- tetragonal Ba$_4$Zr$_3$O$_{10}$ (space group No. 139): r²SCAN highest mode slope 7.4 cm-1/GPa, highest mode Gruneisen parameter 1.46, least Gruneisen parameter of modes from 50 cm-1 -0.56, bulk modulus 138 GPa
- hexagonal ZrFe$_6$Ge$_6$ (space group No. 191): r²SCAN mean on site force constant (Zr) 155 N/m, mean on site force constant (Fe) 169 N/m, mean on site force constant (Ge) 137 N/m
- trigonal MgZn$_2$As$_2$ (space group No. 164): r²SCAN highest phonon frequency 278 cm-1, highest longitudinal phonon frequency at gamma 273 cm-1, mean phonon frequency 146 cm-1, Debye temperature of the mean phonon frequency 280 K, widest phonon gap 0 cm-1, zero point energy 27.1 meV/atom
- rhombohedral CdSnAsP (space group No. 160): r2SCAN + SOC (remark: The undoped crystal's own electrons and holes change the coefficient by 10 μV/K or more up to 10²⁰ per cm³ at 300 K, up to 10²⁰ at 600 K and up to 10²⁰ at 900 K, and the second set's often at heavier doping and lower temperature too. Those values, of which some even have their sign reversed, hang on the overlap, and on giving electrons and holes the same relaxation time. r2SCAN can close a real gap. HSE06 gives these bands a gap of 0.05 eV) undoped Seebeck coefficient with scattering by density of states (300 K) -101 μV/K, undoped Seebeck coefficient with scattering by density of states (600 K) -99 μV/K, undoped Seebeck coefficient with scattering by density of states (900 K) -85 μV/K